{"formula": "cubic MgPd2Ag", "sg": "Fm-3m, cubic", "xc": "HSE06", "bulk modulus [GPa]": 113}
{"formula": "cubic LaPd2", "sg": "Fd-3m, cubic", "case": "with the lattice vectors of YbPd2", "xc": "HSE06", "DOS within ~0.2 eV of EF [states/eV per atom]": 0.318}
{"formula": "cubic In4Sn4Bi3Sb", "sg": "P-43m, cubic", "case": "external pressure of 1 GPa", "xc": "PBEsol", "mean atomic volume [A^3/atom]": 31.5}
{"formula": "monoclinic Ru2Pt2PdMn2Ni", "sg": "C2/m, monoclinic", "xc": "r2SCAN", "remark": "doubtful", "DOS within ~0.2 eV of EF [states/eV per atom]": 1.010, "spin polarisation of the electronic states near the Fermi level [%]": 35.33, "Voigt–Reuss–Hill shear modulus [GPa]": 105.1, "modulus of elasticity (Hill average) [GPa]": 268.8, "largest single-site spin moment (m_max) [μB]": 3.741, "Poisson's ratio (Voigt–Reuss–Hill average)": 0.279}
{"formula": "NbCu6Al5", "sg": "Cmmm", "xc": "PBEsol", "remark": "doubtful: it relaxed to a cell whose proportions differ from the given one's by over 8%", "formation energy from the elements [eV/atom]": -0.16}
{"formula": "trigonal PbSn2S3", "sg": "P-3m1, trigonal", "xc": "PET-OMat-S (machine-learned potential)", "lowest optical phonon frequency at Γ (imaginary shown as negative) [1/cm]": -30.02}
{"formula": "orthorhombic TaVNi6", "sg": "Pmm2, orthorhombic", "case": "+2.4% biaxial strain parallel to (010)", "xc": "r2SCAN", "longest Ni–neighbour distance in the first coordination sphere [Å]": 2.696, "perpendicular strain ε⊥ along the (010) normal [%]": -1.634}
{"formula": "rhombohedral Y6WS12", "sg": "R-3, rhombohedral", "case": "-0.8% biaxial strain parallel to (0001)", "xc": "PBEsol", "hole effective mass (harmonic mean over directions) [m_0]": 0.581, "strain energy [meV atom⁻¹]": 1.377, "mean biaxial stress (tension positive) [GPa]": -1.100}